According to DFT (PBEsol), InSbV2O8 (P2) has a static dielectric constant ε_0 of 9.5.
According to DFT (PBEsol), HgCu2SiSeS2Te (Cm) (under uniaxial strain of -0.5% in the [100] direction) (remark: without LO-TO splitting) has a highest phonon wavenumber at q = 0 (without LO–TO splitting) of 444 cm⁻¹.
According to HSE06 hybrid DFT, Ba5Sb2OS (P4/mmm) has a ΔH_f of -1.76 eV per atom.
According to DFT (PBEsol), ZrSSe (Pnma) has a V/N of 20.9 Å³ per atom.